Simulation summary

When LiTl2AgTe4 in I-42m is calculated with HSEsol, the theoretical lowest direct bandgap is 0.90 eV, the mass per unit volume is 7.13 g cm⁻³ and the energy relative to the most stable decomposition products is 119 meV/atom. When Cr3AlB4 in Pmmm is calculated with r2SCAN, the mass per unit volume is 5.38 g cm⁻³, the energy relative to the most stable decomposition products is -5 meV/atom, the cohesive energy (E_coh) is 5.23 eV/atom and the density of states at the Fermi energy is 0.20 per eV per atom. We ran r2SCAN+rVV10 on AgAuS in Pbcm and found that its mass per unit volume is 8.57 g cm⁻³ and its cohesive energy (E_coh) is 3.43 eV/atom. Measurements on AgAuS (petrovskaite) find a density of 9.44 g/cm³ (X-ray density). We ran G0W0 with the Bethe-Salpeter equation (from r2SCAN) on KSnCl3 in Pnma and found that its lowest zero-momentum exciton energy E_X (G0W0/BSE) is 4.60 eV and its theoretical exciton binding energy E_b accounted for in the optical band gap is 0.63 eV.